{"compound": "NaLaTa2O6", "space_group": "P4/mmm", "system": "-1% biaxial strain in the (110) plane", "method": "PBEsol", "strain perpendicular to the (110) plane [%]": 1.002}
{"compound": "Nd2NiO4", "space_group": "No. 139", "system": "+1% biaxial strain in the (110) plane", "method": "PBEsol", "strain perpendicular to the (110) plane [%]": -0.589}
{"compound": "ordered Sc0.5Al0.5N", "space_group": "No. 123", "system": "+2% biaxial strain in the (110) plane", "method": "PBE", "strain perpendicular to the (110) plane [%]": -1.237}
{"compound": "ordered PbS0.2Se0.8", "space_group": "No. 139", "system": "-1.5% biaxial strain in the (110) plane", "method": "PBEsol", "strain perpendicular to the (110) plane [%]": 0.250}